Calculated properties

According to B3LYP-D4/C-PCM with no outer waters, aqueous [Sn(HO2)2(OH)2(H2O)2] (octahedral, singlet, ligand bound by 2 O, protonated at O ×2; ligand, in any protonation state: peroxide) has a r(Sn–O_lig) of 2.092 angstrom, a Sn–OH distance of 2.010 angstrom, a minimum Sn–O(H2O) bond distance of 2.261 angstrom and a greatest tin–oxygen bond length to an aqua ligand of 2.274 angstrom.